Calculated properties

MgY3C (space group Pm-3m), +3% [110] uniaxial strain, lateral dimensions fixed; DFT-LDA; density of states within about 0.2 eV of the Fermi level: 1.400 states/eV per atom
SnSi5 (space group Cmc2_1); DFT (PBEsol); formation energy: 0.18 eV per atom
Sn3Ge2 (space group Imm2), P = 1 GPa; PET-OMat-S (machine-learned potential); volume: 30.7 Å³ per atom
Ga3AlN4 (space group R3m), -1.6% uniaxial deformation along [11-20]; r2SCAN+rVV10; energy relative to the unstrained cell: 2.794 meV/atom; uniaxial stress, positive in tension: -5.093 GPa
RuCoPbO6 (space group P312); DFT (r2SCAN); magnetic moment: 0.13 μB per atom
chalcopyrite LiAlTe2; r2SCAN0; theoretical band gap: 3.97 eV
GeSi7 (space group P-4m2), +3% biaxial strain in the (001) plane; DFT (PBEsol) (remark: without LO-TO splitting); highest zone-center phonon: 472 cm⁻¹
La3CAs (space group Pm-3m); DFT-LDA; bulk modulus: 72 GPa